First-principles data

Within detailed balance with unit sticking on r2SCAN+rVV10//rev-vdW-DF2, RhI3 on Rh(111) (remark: the same calculation in rev-vdW-DF2 missed its lab check on binding energies; the slab's lower magnetic state isn't used) is found to have a log10(k_des/s⁻¹) at 200 °C of -59.2, a log10(k_des/s⁻¹) at 300 °C of -45.8 and a log10(k_des/s⁻¹) at 400 °C of -36.3. The reaction HfCp2Me2 → Hf(C5H5)2Me* + Me* (HfCp2Me2 = bis(cyclopentadienyl)dimethylhafnium) on amorphous WO3 with 4.1 × 10¹⁴ OH/cm² (model of W native oxide) (1.46 nm² cell) was studied in r2SCAN+rVV10 (remark: one patch of a glass that a learned potential made), where its Hf–O separation at the saddle point for the bond that forms equals 2.25 angstrom, its C–W separation at the saddle point for the bond that forms equals 2.78 angstrom, its d_TS(Hf–C) of the bond cleaved in the reaction equals 2.44 angstrom and its lower bound for the imaginary normal-mode frequency of the first-order saddle point equals 72 1/cm. A C atom (bonded to 3 H and N; one of 8 alike) of intact adsorbed Hf(NMe2)4 on Ir(111)-(2×2) with 0.25 ML of O in fcc sites (coverage 0.98 per nm²) was studied in r2SCAN+rVV10, where its minimum bond distance r_min(C–H) equals 1.09 angstrom, its maximum C–H bond length equals 1.10 angstrom, its d(C–N) equals 1.48 angstrom and its height z (z = 0 at the top heavy atom of the adsorbate-free surface) equals 1.7 angstrom. Within DFT-PBEsol, antipolar ZrO2 (orthorhombic, Pbca, No. 61) with cation-site occupancies of 3.12% Ga and 3.12% Sc and a compensating O-site vacancy fraction of 1.56% (stress-free, one quasi-random Zr30GaScO63 cell) (remark: not checked against measurements) is found to have a theoretical band gap (counting any defect levels) of 3.66 eV. an isolated slab with 6 metal-atom layers built from bulk ferroelectric Pca21 ZrO2 in the (100) orientation (polar axis c, with 1 × (O replaced by 2 Cl) on each face per 26 Å² cell) was studied in r2SCAN+rVV10 (remark: not checked against measurements), where its effective coordination number (ECoN) of cation layer 1, counted from the surface (average of the two surfaces) equals 5.5, its effective coordination number (ECoN) of cation layer 2, counted from the surface (average of the two surfaces) equals 6.8 and its effective coordination number (ECoN) of cation layer 3, counted from the surface (average of the two surfaces) equals 6.8. Within RPBE//r2SCAN+rVV10, the reaction SiH3CH3(g) → SiH3* + CH3* (dissociative adsorption; the two halves go to the two atoms of one dimer) at whichever two nearby dimer atoms give the lowest path (bare Si and bare Si) on adsorbate-free Si(001)-(2×1) (2.36 nm² cell) (remark: r2SCAN+rVV10 missed its lab check on barriers) is found to have an energy barrier measured from the adsorbed state of 1.31 eV, an energy of the transition state above the separated reactants of 1.38 eV, a reverse activation barrier E_a(rev) of 3.01 eV and an overall reaction barrier, maximum energy rise from any state to a subsequent state of 1.38 eV. Within r2SCAN with HSE06 band edges, the potassium interstitial in alpha-aluminium oxide (with the pure elements as reservoirs) (remark: a lower state may be missing; not checked against measurements) is found to have a formation energy with the Fermi level at midgap of 9.56 eV and a lowest-formation-energy charge state at midgap of 1 e. Within r2SCAN+rVV10 on rev-vdW-DF2 geometries, one W atom on free-standing monolayer 1H-NbS2 with one S vacancy in the upper face (remark: not checked against measurements; noisy, as this method makes the sheet falsely magnetic; a lower state that displaces an atom of the sheet isn't counted) is found to have an E_b for penetration through the sheet, from the most stable site of 1.57 eV. niobium mononitride [Fm-3m, No. 225] (in shear on (001) along [110], other stresses relaxed) was studied in DFT (r2SCAN) (remark: in r2SCAN the structure is unstable, or nearly so, even before it's strained), where its Cauchy shear stress at 38.5% shear strain equals 27.4 GPa, its Cauchy shear stress at 42% shear strain equals 29.0 GPa, its Cauchy shear stress at 43.7% shear strain equals 29.3 GPa and its Cauchy shear stress at 45.5% shear strain equals 29.0 GPa. Within r2SCAN+rVV10 with HSE06 band edges, the zinc interstitial in 2H-molybdenum(IV) selenide [P63/mmc, No. 194] (remark: a lower state may be missing; such peaks were too low in GaN) is found to have a photoluminescence peak energy for radiative recombination of a valence-band hole with the defect in charge state 0 of 0.74 eV. Within r2SCAN+rVV10//rev-vdW-DF2, the reaction RuF5* + AlCl3* → AlCl3F* + RuF4* on Al-terminated RuAl(100) (remark: the same calculation in rev-vdW-DF2 missed its lab check) is found to have an energy barrier measured from the isolated adsorbed reactants of 0.65 eV. B diffusion along the Σ3 (112)[1-10] symmetric tilt grain boundary in bcc Mo was studied in RPBE (remark: the same calculation in r2SCAN missed its lab check), where its interstitial B migration energy along [1-10] equals 1.79 eV and its interstitial B migration energy along [11-1] equals 1.79 eV. Within transition-state theory on optB88-vdW//r2SCAN+rVV10, the reaction O-[C5H13O2Si]* + Hf(NMe2)4 → O-Hf(NMe2)3* + [C5H13O2Si]NMe2 (Hf(NMe2)4 = tetrakis(dimethylamido)hafnium) at a full inhibitor layer of trimethoxy(propyl)silane (bound by Si(nPr)(OMe)3 + H* → SiC5H13O2* + CH4O; 2.0 per nm²) on amorphous TiO2 surface bearing 4.1 OH groups per nm² (1.46 nm² cell, gas at 10 Pa) (remark: not checked against measurements; from a constrained structure, not a true saddle; one patch of a glass that a learned potential made; the separated products may be too high; with estimated vibrations) is found to have a lg(r_net / s⁻¹) per site, competing pathways excluded, T = 150 °C of -3.8, a lg(r_net / s⁻¹) per site, competing pathways excluded, T = 250 °C of -4.2 and a lg(r_net / s⁻¹) per site, competing pathways excluded, T = 350 °C of -4.5. A Zn atom (bonded to 3 O; 3.44 Å from the defect) at an O vacancy holding two H (charge 0; as two H on metals; the missing O was bonded to 1 In, 1 Ga and 2 Zn; nearest metals In at 1.9 Å, Zn at 2.4 Å, Zn at 2.4 Å, Ga at 2.7 Å and Zn at 3.4 Å) in amorphous indium gallium zinc oxide with an atomic ratio of In:Ga:Zn = 1:1:2 was studied in DFT (r2SCAN) (remark: such values missed their lab check; a learned potential made the glass; includes a lasting rearrangement of the glass), where its ⁶⁷Zn quadrupole coupling constant (C_Q) equals 50.9 MHz and its EFG asymmetry parameter η equals 0.57. An In atom (bonded to 5 O; 2.56 Å from the defect) at interstitial H (charge -1; as H on metal; nearest metals Zn at 1.7 Å, Zn at 1.7 Å, In at 2.6 Å, Ga at 3.3 Å and Zn at 3.3 Å) in amorphous InGaZnO4 was studied in DFT (r2SCAN) (remark: such values missed their lab check, which had only other elements; a learned potential made the glass; usually not the lowest form at this charge), where its C_Q(¹¹⁵In) equals -328 MHz and its EFG asymmetry parameter η equals 0.56. Within PBE0-D3(BJ)/SMD//B3LYP-D4, Si-Si bond cleavage in SiH2(OH)-SiF3 (a cluster model of silicon) by F⁻ in aqueous solution (3 further explicit waters, etchant at 1 mol/L, associative path) (remark: this method missed its lab check; the change with temperature is unreliable) is found to have a log10(k_Eyring/s⁻¹) per bond at 80 °C with 1 mol/L etchant of 5.9. Within DFT (r2SCAN), a Ga atom (with a share of the trapped electrons; neighbours O at 1.84, 1.90 and 2.01 Å; nearest metal Zn at 2.54 Å; 1.53 Å from the defect) at an O vacancy (charge 0; the missing O was bonded to 1 In, 1 Ga and 1 Zn; nearest metals Ga at 1.5 Å, Zn at 1.6 Å, In at 2.1 Å, In at 3.2 Å and In at 3.4 Å) in amorphous indium gallium zinc oxide with an atomic ratio of In:Ga:Zn = 4:2:3 (remark: a learned potential made the glass) is found to have a gain ΔN_s in sphere-integrated s-state occupation, referenced to the same atom in the defect-free system of 0.10. Within HSE06 ΔSCF on r2SCAN geometries, a Zn atom (neighbours O at 1.96, 2.03, 2.03 and 2.04 Å; nearest metal Zn at 3.12 Å) in amorphous indium gallium zinc oxide with an atomic ratio of In:Ga:Zn = 3:1:1 (defect-free, quenched sample 4) (remark: not checked against measurements; a learned potential made the glass) is found to have a Zn 2p core-level shift (CLS) from the mean Zn binding energy in the pristine film of 0.11 eV. Mo(CO)6 adsorbed on a full inhibitor layer of butyl(dimethylamino)dimethylsilane (bound by SiMe2(nBu)(NMe2) + H* → SiC6H15* + C2H7N; 2.1 per nm²) on amorphous SiO2 surface bearing 4.1 OH groups per nm² (1.45 nm² cell) was studied in transition-state theory on r2SCAN+rVV10 (remark: not checked against measurements; one patch of a glass that a learned potential made; the slab has a lower form; with estimated vibrations), where its log10 k_des (k_des in s⁻¹) for desorption of the intact molecule at 150 °C equals 12.2. SiCl3OCH(CH2N(CH3)2)(CH3)* → SiCl2OCH(CH2N(CH3)2)(CH3)* + Cl* on the Ni/Si-terminated NiSi(111) surface was studied in harmonic transition-state theory on rev-vdW-DF2 (remark: this method missed its lab check on barriers; it probably has a faster way to split), where its 200 °C forward rate constant, log10(k/s⁻¹) equals 2.7, its 300 °C forward rate constant, log10(k/s⁻¹) equals 4.5, its 400 °C forward rate constant, log10(k/s⁻¹) equals 5.7, its log10 of the reverse rate constant in s⁻¹ at 300 °C, per site at unit coverages equals -6.1 and its common logarithm of the reaction probability per molecule striking the surface from the gas at 300 °C equals -2.3. Within r2SCAN+rVV10, a freestanding rutile-type SnO2 (P42/mnm) nanosheet with (101) faces and a thickness of 6 cation layers (with 1 NH3 taken up on each face per 27 Å² cell) (remark: not checked against measurements) is found to have a mean d(M–NH3) for surface NH3 bonded to 1 cation of 2.19 angstrom, a mean net Bader charge of NH3 attached to 1 cation at the surface of 0.13 e, an average bond length of 2-fold coordinated surface O of 2.01 angstrom, a mean net Bader charge of surface O coordinated to 2 metal atoms of -1.26 e, an average bond length of 3-fold coordinated surface O of 2.11 angstrom and a mean net Bader charge of surface O coordinated to 3 metal atoms of -1.29 e. Within scalar-relativistic r2SCAN, a single gas-phase pair of neutral Na and Ir atoms (lowest electronic state found, classical scattering by the repulsive part of the potential, by centre-of-mass energy) (remark: not checked against measurements) is found to have a momentum-transfer cross section at 100 eV of 3.59 Å², a momentum-transfer cross section at 300 eV of 2.19 Å², a momentum-transfer cross section at 1000 eV of 1.13 Å² and a momentum-transfer cross section at 3000 eV of 0.567 Å². the gas-phase dissociative electron attachment e⁻ + TaCl2(OMe) → TaCl2 + OCH3⁻ was studied in PBE0-D3(BJ)//ωB97X-D3(BJ) (remark: not checked against measurements; a ground state's spin is unsure), where its reaction threshold energy from thermochemistry at 0 K equals 3.45 eV. Within DFT (LDA), a 5-layer stack of WS2 in AbA BcB CaC BcB CaC stacking (sites lettered from the bottom, anions in capitals) (remark: not checked against measurements) is found to have an avg. ESP at layer 2 atoms minus avg. ESP at layer 1 atoms (bottom-up numbering) of -66.8 mV, an avg. ESP at layer 3 atoms minus avg. ESP at layer 2 atoms (bottom-up numbering) of -77.5 mV, an avg. ESP at layer 4 atoms minus avg. ESP at layer 3 atoms (bottom-up numbering) of 76.7 mV and an avg. ESP at layer 5 atoms minus avg. ESP at layer 4 atoms (bottom-up numbering) of -90.3 mV.